Simulation summary

## monoclinic ZrO2(-111) hydroxylated to 4.5 bridged OH groups/nm², surface Zr atom (bonded to 6 O, and to Cl of the adsorbate; 1.6 Å below the adsorbate-free surface's top heavy atom; one of 2 alike) beside intact adsorbed BCl3, coverage 0.75 per nm²
r2SCAN+rVV10 results
remark: a bond of the surface opens
shortest bond length Zr-O: 2.00 Å
longest bond length Zr-O: 2.38 Å
bond length Zr-Cl (to the adsorbate): 2.88 Å